Simulation summary

TaNbC2 (P-6, #174) ((10-10) in-plane biaxial strain of -1%) was studied in PET-OMAD-S (machine-learned potential), where its total energy per atom referenced to zero strain equals 3.484 meV atom⁻¹ and its ⟨σ_∥⟩ (tension positive) equals -4.828 GPa.
Co5Cu3 (Fmm2, #42) ((010) in-plane biaxial strain of -1.5%) was studied in MEAM (force field), where its total energy per atom referenced to zero strain equals 5.337 meV atom⁻¹ and its ⟨σ_∥⟩ (tension positive) equals -5.118 GPa.
VW2N3 (R32, #155) ((0001) in-plane biaxial strain of +2.4%) was studied in PET-OMat-S (machine-learned potential), where its total energy per atom referenced to zero strain equals 23.57 meV atom⁻¹ and its ⟨σ_∥⟩ (tension positive) equals 15.36 GPa.
wurtzite GaN (under uniaxial strain of -2.4% in the [1-100] direction) was studied in GFN1-xTB (tight binding), where its total energy per atom referenced to zero strain equals 3.465 meV atom⁻¹ and its uniaxial normal stress (compression negative) equals -3.551 GPa.
CuPt-ordered In2PAs (R3m, #160) (under uniaxial strain of +1% in the [0001] direction) was studied in r²SCAN, where its total energy per atom referenced to zero strain equals 0.864 meV atom⁻¹ and its uniaxial normal stress (compression negative) equals 1.032 GPa.
Rb4HCl3 (P4/mmm, #123) ((100) in-plane biaxial strain of -0.5%) was studied in PET-MAD-S 1.6 (machine-learned potential), where its total energy per atom referenced to zero strain equals 0.169 meV atom⁻¹ and its ⟨σ_∥⟩ (tension positive) equals -0.153 GPa.
Within PET-OMat-S (machine-learned potential), MgZn2O3 (Cm) (+0.8% uniaxial strain along [100]) is found to have a total energy per atom referenced to zero strain of 0.303 meV atom⁻¹ and a uniaxial normal stress (compression negative) of 0.992 GPa.
Within PBEsol, SnGeSi4O12 (C2, #5) (-2.4% biaxial strain in (001), no Poisson relaxation) is found to have a total energy per atom referenced to zero strain of 4.553 meV atom⁻¹ and a ⟨σ_∥⟩ (tension positive) of -1.885 GPa.
Ag2TaNbO6 (R3, #146) ((0001) in-plane biaxial strain of +2%) was studied in PBE, where its total energy per atom referenced to zero strain equals 6.000 meV atom⁻¹ and its ⟨σ_∥⟩ (tension positive) equals 3.932 GPa.
A nanosheet of MoO3 (-2% in-plane biaxial strain) was studied in r²SCAN, where its total energy per atom referenced to zero strain equals 8.863 meV atom⁻¹.
Within PET-OMAD-S (machine-learned potential), β-tin-type InSb (I-4m2) (+1% biaxial strain in the (001) plane) is found to have a total energy per atom referenced to zero strain of 1.637 meV atom⁻¹ and a ⟨σ_∥⟩ (tension positive) of 0.958 GPa.
Within SevenNet-l3i5 (machine-learned potential), SnSi11 (R3, #146) ((0001) in-plane biaxial strain of +1.5%) is found to have a total energy per atom referenced to zero strain of 4.807 meV atom⁻¹ and a ⟨σ_∥⟩ (tension positive) of 2.350 GPa.